Simulation summary

Within HSE06, a germanium vacancy (V_Ge) in the vicinity of the Ge(001)-SiO<sub>2</sub> interface (2.0 Å into the Ge from interface 1, at a site bonded to 4 Ge) (remark: one site in one model) is found to have a total spin magnetisation in charge state 0 of 0.00 Bohr magnetons and a d(Ge–Ge), shortest across the vacancy in the 0 charge state of 2.92 Å.

interstitial H near the interface of pseudomorphic In0.5Ga0.5As on InP(001) (3.1 Å into the In0.5Ga0.5As from interface 1, bonded to 1 As at charge +1, bonded to 1 Ga at charge -1) was studied in HSE06 (remark: one site in one model), where its total spin magnetisation in charge state -1 equals 0.00 Bohr magnetons, its shortest interatomic distance from the H atom to a bonded neighbour, Ga, charge state -1 equals 1.647 Å and its IAO charge on the hydrogen atom (q = -1) equals -0.18 e.

Within HSE06, N on the Si site near the interface of SiO<sub>2</sub> on Si(001) (2.9 Å into the Si from interface 2, at a site bonded to 4 Si) (remark: one site in one model) is found to have a total spin magnetisation in charge state +1 of 0.00 Bohr magnetons, a shortest interatomic distance from the N atom to a bonded neighbour, Si, charge state +1 of 1.832 Å and an IAO charge on the nitrogen atom (q = +1) of -0.96 e.

Within HSE06, Al/β-antimonene (adatom on a free-standing monolayer) (remark: such sites, shapes and spins missed their lab check) is found to have an overall spin moment when the charge is +1 of 0.0 Bohr magnetons, a minimum Al–Sb distance for defect charge +1 of 2.65 Å, a Bader charge of the Al atom in charge state +1 of 1.62 e, an overall spin moment when the charge is 0 of 1 Bohr magnetons, a minimum Al–Sb distance for defect charge 0 of 2.61 Å and a Bader charge of the Al atom in charge state 0 of 1.64 e.

interstitially incorporated O close to where an amorphous Al<sub>2</sub>O<sub>3</sub> film meets bixbyite-phase In<sub>2</sub>O<sub>3</sub>(001) (2.7 Å into the amorphous Al2O3 from interface 2, bonded to 1 Al + 1 In + 1 O at charge +2, bonded to 3 Al at charge -2) was studied in HSE06 (remark: one site in one model; its depth differs with its charge), where its total spin magnetisation in charge state +2 equals 0.00 Bohr magnetons, its O–O bond length, the shortest bond of the O atom, in charge state +2 equals 1.451 Å and its IAO charge on the oxygen atom (q = +2) equals -0.43 e.

In interstitial near the amorphous HfO<sub>2</sub>/amorphous In<sub>3</sub>GaZn<sub>2</sub>O<sub>8</sub> interface (2.3 Å into the amorphous In3GaZn2O8 from interface 1, bonded to 5 O at charge +3, bonded to 1 In + 4 O at charge +1) was studied in HSE06 (remark: one site in one model), where its total spin magnetisation in charge state +1 equals 0.00 Bohr magnetons, its shortest interatomic distance from the In atom to a bonded neighbour, O, charge state +1 equals 2.079 Å and its IAO charge on the indium atom (q = +1) equals 0.78 e.

Within HSE06, defect complex of an oxygen vacancy and an added hydrogen atom near the a-HfO<sub>2</sub>/a-Al<sub>2</sub>O<sub>3</sub> heterointerface (5.0 Å into the a-Al<sub>2</sub>O<sub>3</sub> from interface 1) (remark: one site in one model; the passivant doesn't stay bonded at the defect; its depth differs with its charge) is found to have a total spin magnetisation in charge state +3 of 0.00 Bohr magnetons, a shortest interatomic distance from the H atom to a bonded neighbour, O, charge state +3 of 0.968 Å and an IAO charge on the hydrogen atom (q = +3) of 0.40 e.

Within HSE06, a regular O atom (as a self-trapping site) near the interface of amorphous HfO2 on amorphous InGaZn4O7 (3.6 Å from interface 2 in a-HfO<sub>2</sub>, coordinated by 3 Hf) (remark: one site in one model) is found to have a total spin magnetisation in charge state +2 of 0.00 Bohr magnetons.